Pt3CuAl4 (R3)
functional: PET-OMat-S (machine-learned potential)
Hill-averaged shear modulus G_H: 58.71 GPa
Hill-averaged Young's modulus: 157.6 GPa
elastic constant C11: 254.3 GPa
elastic constant C12: 125.6 GPa
elastic constant C13: 126.8 GPa
elastic constant C33: 232.3 GPa

orthorhombic Sr2ZrTiO6 (No. 38), Amm2 symmetry before relaxation
functional: rigid-ion Morse (force field)
remark: doubtful
Hill-averaged shear modulus G_H: 101.4 GPa
Hill-averaged Young's modulus: 254.9 GPa
ν_H: 0.257
longitudinal wave velocity of the polycrystalline aggregate: 7.781 km/s
polycrystalline shear wave velocity: 4.452 km/s
Debye temperature from elastic constants: 621.3 K